First-principles data

* Tl2CaTe4 in Cccm: PBEsol DOS within ~0.4 eV of EF 0.273 states/eV per atom, VRH shear modulus G 11.89 GPa, VRH Young's modulus 31.29 GPa, Poisson's ratio (Voigt–Reuss–Hill average) 0.316, speed of sound (longitudinal, polycrystalline) 2.547 km s⁻¹, polycrystalline shear wave velocity 1.322 km s⁻¹
* Ni4BaO8 in R-3m: PBEsol+SOC DOS within ~0.4 eV of EF 0.607 states/eV per atom, largest atomic spin magnetic moment 1.068 Bohr magnetons, maximum absolute local orbital moment 0.081 Bohr magnetons